Calculated properties

One He atom in Sc2O3 (amorphous) (at one cell's bottleneck, in a ring of 5 Sc and 5 O atoms, centred 1.62 Å from the nearest atom of the undisturbed glass, closest contact He to O 2.03 Å) was studied in r²SCAN+rVV10 (remark: not checked against measurements; a learned potential made the glass; bonds of the glass change), where its ETS − E_gas for permeation (TS: highest point of the easiest path through the glass, gas: free-gas reference state) equals 1.71 eV, its Ea for diffusion (highest transition state on the easiest route through the glass vs. the most stable site) equals 1.18 eV and its ZPVE contribution to the permeation energy barrier equals 0.08 eV. Within HSE06 on r²SCAN+rVV10 geometries, wurtzite GaN with Mg on 8.33% of the cation sites and Ge on 8.33% of the cation sites (stress-free, one quasi-random Ga40Mg4Ge4N48 cell) (remark: this method missed its lab check) is found to have a calculated band-gap energy (counting any defect levels) of 2.88 eV. A Ti atom (in Cl3Ti; bonded to 3 Cl, and to 2 O of the surface) of the adsorbed product of the step O-H* + TiCl4 → O-TiCl3* + HCl on hydroxylated w-ZnO(10-10), 3.0 OH_t + 3.0 OH_b + 3.0 H2O per nm² (surface coverage 0.75 nm⁻²) was studied in r²SCAN+rVV10 (remark: the product may have lower forms), where its minimum bond distance r_min(Ti–Cl) equals 2.24 angstrom, its maximum bond distance r_max(Ti–Cl) equals 2.38 angstrom, its minimum adsorbate–substrate bond length d(Ti–O) equals 1.71 angstrom, its maximum Ti–O bond distance to the substrate equals 2.09 angstrom and its z coordinate relative to the highest non-hydrogen atom of the slab without adsorbate equals 1.1 angstrom. Within r2SCAN, an ordered alloy with scandium at a site fraction x = 1/8 on the gallium sublattice of GaN (space group P63mc, hexagonal) (wurtzite-type, uncharged Ga7ScN8 cell in space group P3m1, [0001] tensile loading with all other stresses relaxed to zero) is found to have a deformation energy ΔE at 12.9% strain in tension of 159.2 meV per atom, a deformation energy ΔE at 13.3% strain in tension of 167.6 meV per atom and a deformation energy ΔE at 15% strain in tension of 203.5 meV per atom. The Al_{Si}-V_{N} complex in β-Si3N4 (space group P63/m, hexagonal) (at the N site with 3 Si neighbors (average distance 1.73 Å), spin moment 0 μB in the 0 charge state and 1 μB in the -1 charge state) was studied in HSE06, where its ΔQ in the one-dimensional configuration coordinate diagram (0/-1) equals 2.59 amu^½ Å and its peak atomic displacement for the 0/-1 charge-state pair equals 0.33 angstrom. Within r2SCAN, an O atom (bonded to 3 In and 1 Zn; 3.11 Å from the defect) at an O vacancy with one H 4.2 Å away (charge -1; as H on metal; the missing O was bonded to 4 Zn; the metals nearest to the vacant site are Zn at 1.5 Å, Zn at 1.7 Å, In at 2.1 Å, Zn at 2.7 Å and Zn at 3.3 Å) in amorphous In-Ga-Zn oxide (In:Ga:Zn = 1:1:4) (remark: not checked against measurements; a learned potential made the glass; it may ionize in a larger cell; metals trap two of the electrons, and in HSE06 such forms are almost never as stable as charge +1; without the cell's charged background, about 0.2 eV higher per unit of positive charge; with the core hole its sign may differ) is found to have an initial-state O 1s core-level binding energy shift relative to the O average in the defect-free film of -0.19 eV and a change in the atom's initial-state O 1s binding energy on introducing the defect of -0.07 eV. The band of the bend of OH bonded to Si (mixed with the Si-O stretch of OH bonded to Si; motion of the slab's own bonds; 5 modes per cell) at the reacting site after the step Sn-O-H* + HfCl4 → Sn-O-HfCl3* + HCl (earlier: SnCl4 binds at O-H and loses Cl as HCl, then H2O replaces the grafted group's Cl with OH, releasing HCl (three times)) on alpha-cristobalite SiO2 (101) surface carrying 4.9 × 10¹⁴ single silanols/cm² (cell area 1.6 nm²) was studied in PBEsol (remark: such values missed their lab check in r2SCAN+rVV10; the product may have lower forms), where its intensity-weighted band centre (harmonic) equals 882 cm^-1. diffusion of subsurface F toward the Ni/Si-terminated NiSi(111) surface (axes b < a < c, 1.3 F atoms/nm², from its most stable site up to 2.15 Å deep to that on the surface) was studied in BEEF-vdW on rescaled rev-vdW-DF2 geometries (remark: not checked against measurements; a host atom moved far off its site; metastable, as a structure with a displaced host atom lies lower; a whole plane shifted sideways, so it may depend on the slab's size; a lower minimum on the inner side makes the barrier from there higher; the saddle leads to a state with a displaced host atom; not the effective barrier, as the route passes a lower minimum that would trap the atom), where its transition-state energy relative to the initial state, excluding zero-point energy equals -0.01 eV. The Fe_{Ga}-Li_{i} complex in monoclinic Ga2O3 (charge +1, spin 5/2, on the Ga site with 6 O at a mean 2.00 Å, about C1 symmetry, nucleus: O with 1 Li at 1.83 Å, 2 Ga at 1.87 to 2.04 Å and 1 Fe at 2.00 Å, 2.0 Å from the atom with the most spin) was studied in HSE06, where its smallest-magnitude principal value of the ¹⁷O hyperfine tensor equals -9.47 MHz, its principal component of A(¹⁷O) with the second-largest magnitude equals -11.2 MHz, its principal component of A(¹⁷O) with the largest absolute value equals -17.5 MHz and its core spin-polarisation contribution to A_iso(¹⁷O) equals 2.87 MHz. The B_{Ge}-Sb_{Ge} complex in alpha-Ge (at the measured lattice, charge 0, C3v symmetry, atom: the defect's B, with 3 Ge and 1 Sb as neighbours) was studied in r2SCAN, where its on-site IFC along the stiffest principal axis (rest of the lattice fixed) equals 11.4 eV/Å², its on-site force constant along the intermediate principal axis (all other atoms fixed) equals 11.4 eV/Å² and its lowest eigenvalue of the single-atom Hessian (all other atoms frozen) equals 9.50 eV/Å². Within r²SCAN+rVV10, ZnEt2 adsorbed on bare ZrN(100) (coverage 0.73 per nm², intact) is found to have an E_def(surface) of 0.18 eV, an E_def(adsorbate) of 0.69 eV, an adsorbate-surface interaction energy relative to the deformed fragments of -2.59 eV and a ΔEc,nl on adsorption (nonlocal dispersion term) of -0.52 eV. SiF3-H Si-H oxidation by H2O2 with NH3, aqueous (nonconcerted oxidation, 3 additional explicit H₂O, 1 M preformed etchant complex) was studied in LC-ωPBE-D3(BJ)/SMD//B3LYP-D4 (remark: this method missed its lab check), where its ΔG for forming the first intermediate, an adduct, from the separate reactants at 25 °C equals -20.5 kJ mol⁻¹, its free energy of the second transition state (formation of the Si–O bond) relative to the isolated reactants at 25 °C equals -7.7 kJ mol⁻¹, its G(INT2, adduct) − G(separated reactants) at 25 °C equals -8.6 kJ mol⁻¹, its Gibbs energy of the third transition state relative to the separated reactants (H-O forms, Si-H breaks, O-O breaks and H transfer, 25 °C) equals 72.6 kJ/mol and its ΔG of the product complex vs. separated reactants (25 °C) equals -487.7 kJ mol⁻¹. gaseous HfF3(NMe2) (name: (dimethylamido)trifluorohafnium) was studied in binary-encounter-Bethe (BEB) theory on G0W0 levels//ωB97X-D3(BJ) (remark: not checked against measurements), where its total cross section for ionization by electron impact at 10 eV equals 0.0810 Å², its total cross section for ionization by electron impact at 12 eV equals 0.348 Å², its total cross section for ionization by electron impact at 15 eV equals 1.03 Å², its total cross section for ionization by electron impact at 20 eV equals 3.99 Å², its total cross section for ionization by electron impact at 30 eV equals 8.80 Å² and its total cross section for ionization by electron impact at 50 eV equals 13.3 Å². Ga-P bond oxidation in an aqueous medium with H2O2 as the oxidizing agent (GaP represented by a Ga(OH)2(H2O)-PH2 cluster) (2 additional explicit water molecules, 1 M etchant, stepwise oxidation) was studied in LC-ωPBE-D3(BJ)/SMD//B3LYP-D4 (remark: this method missed its lab check; the change with temperature is unreliable; the metal has fewer neighbors than in many solids, so may react far more easily than its film; the metal may hold too few waters; ωB97M-V's barriers on metals are below measured ones), where its log₁₀(k_TST/s⁻¹) per bond (80 °C, [etchant] = 1 M) equals -4.6. Within r²SCAN+rVV10, an O atom (in C11H10Co2O5; bonded to C, and to Hf of the surface; one of 2 alike) of the adsorbed product of the step CCTBA → CO* + C11H10Co2O5* (CCTBA dissociates at its Co-C bond) on clean (-111)-oriented monoclinic HfO2 surface (surface coverage 0.76 nm⁻²) (remark: the product may have lower forms) is found to have a bonded O–C distance of 1.16 angstrom, an adsorbate–substrate bond distance d(O–Hf) of 2.39 angstrom and a z coordinate relative to the highest non-hydrogen atom of the slab without adsorbate of 1.0 angstrom. O split-off from surface-bound RhO(chd) on Rh(100), leaving Rh(chd)* and O* (chd: 1,3-cyclohexadiene) was studied in RPBE//rev-vdW-DF2 (remark: this method puts whole depositions too far uphill), where its reaction energy E_rxn, non-interacting separate adsorbates equals -0.11 eV. Within r²SCAN+rVV10//rev-vdW-DF2, the reaction RuCp2(g) + 3 Al(C2H5)3(g) → RuAl(s) + 2 AlCp(g) + 6 C2H4(g) + 3 C2H6(g) + 3/2 H2(g) (remark: this method missed its lab check, putting depositions too far uphill) is found to have a reaction energy (electronic) of 4.21 eV, a thermodynamic driving force as ΔG of reaction at 200 °C, each gas at 1 bar of -1.72 eV, a thermodynamic driving force as ΔG of reaction at 300 °C, each gas at 1 bar of -2.82 eV and a thermodynamic driving force as ΔG of reaction at 400 °C, each gas at 1 bar of -3.90 eV. Within r2SCAN, oxygen-vacancy–sulfur complex near the interface of an amorphous La2O3 film on amorphous SiO2 (1.8 Å from interface 1 on the amorphous La2O3 side) (remark: one site in one model; a nearby site is lower; a lower state of another sort isn't counted; the defect moves or rebonds away from this site; includes a wider rearrangement of the stack; its depth differs with its charge; not checked against measurements) is found to have a detachment energy of sulfur as a free atom, with the charge state staying at +1 of 5.45 eV. A primary knock-on antimony atom in GaSb (space group F-43m, cubic) (primary knock-on atom with 4 bonds to Ga, initial velocity along [0.75 0.4 1], 54° from head-on with a bonded neighbor, aimed 1.4 Å wide of the Sb atom 4.1 Å ahead, 144-atom system at 0 K) was studied in r²SCAN molecular dynamics (remark: not checked against measurements; from the kinematics of one head-on collision with a free atom), where its kinematic threshold energy Eth of incident H ions for any lasting lattice damage equals 384 eV, its kinematic threshold energy Eth of incident He ions for any lasting lattice damage equals 101 eV, its kinematic threshold energy Eth of incident B ions for any lasting lattice damage equals 41.7 eV, its kinematic threshold energy Eth of incident F ions for any lasting lattice damage equals 26.8 eV, its kinematic threshold energy Eth of incident Ar ions for any lasting lattice damage equals 16.8 eV and its kinematic threshold energy Eth of incident As ions for any lasting lattice damage equals 13.3 eV. Within r²SCAN ΔSCF, a Ga atom (neighbours O at 1.83, 1.87 and 1.88 Å; H at 1.60 Å; nearest metal Ga at 3.04 Å; 1.6 Å from the defect) at an O vacancy holding one H (charge -1; as H on metal; the missing O was bonded to 1 In, 1 Ga and 1 Zn; nearest metals Ga at 1.7 Å, In at 2.0 Å, Zn at 2.2 Å, Ga at 3.2 Å and Ga at 3.7 Å) in a-InGaZnO (In:Ga:Zn = 1:4:1) (remark: not checked against measurements; a learned potential made the glass; metals trap two of the electrons, and in HSE06 such forms are almost never as stable as charge +1; without the cell's charged background, about 0.2 eV higher per unit of positive charge) is found to have a Ga 2p chemical shift in binding energy, referenced to the average of all Ga sites in the defect-free film of 0.22 eV. Within RPBE//rev-vdW-DF2, SiH3N(CH3)2* → N(CH3)2* + SiH3* on Br-precovered, Si-terminated Mo3Si(110) (7.4 Br/nm²) (surface cell area 1.35 nm²) (remark: the reactant is unbound in this method, so this means little) is found to have an energy barrier for the surface reaction from the adsorbed initial state of 4.75 eV. Within HSE06//r²SCAN+rVV10, the reaction HBr(g) → Br(surface) + 1/2 H2(g) on initially bare Si(111), with adatoms and rest atoms (2×2), after adsorbing 15.6 Br per nm² (1.53 nm² cell) (remark: r2SCAN+rVV10 missed its lab check on metals; a rebuilt layer, which a real surface needn't reach) is found to have an integral reaction energy at this coverage, averaged from zero coverage of -0.82 eV. Within HSE06 on r²SCAN geometries, GaN (P63mc) with Mn on 2.78% of the Ga sites (1.2×10²¹ cm⁻³) (periodic array of neutral dopants, at the undoped r2SCAN lattice, site symmetry 3m, no spin-orbit coupling) (remark: not checked against measurements) is found to have a calculated centroid of the lowest majority-spin in-gap impurity band above the VBM of 0.57 eV, a calculated E_min(IB, majority spin) − E_VBM for the lowest in-gap impurity band of 0.48 eV, a calculated E_top − E_VBM of the lowest majority-spin in-gap impurity band of 0.62 eV, a filling fraction of the lowest in-gap impurity band in the majority spin channel of 100 %, a Mn-projected weight of the lowest spin-majority gap impurity band of 39 % and a manganese-neighbour weight of the lowest majority-spin impurity band in the gap of 36 %. Within rev-vdW-DF2//r²SCAN+rVV10, the reaction O-H* + GeBr4 → O-GeBr3* + HBr (first ligand exchange) on hydroxylated α-Al2O3(0001) slab carrying 15.3 bridging OH groups per square nanometre (1.37 nm² supercell) (remark: r2SCAN+rVV10 missed its lab check on barriers; a lower path may exist; the saddle covers only part of the step) is found to have a barrier height ΔE‡ referenced to the adsorbed reactant state of 0.63 eV, a relative energy of the TS (separated reactants = 0) of 0.11 eV and an effective activation barrier E_eff (maximum height of any state above any preceding state, desorption included) of 0.88 eV.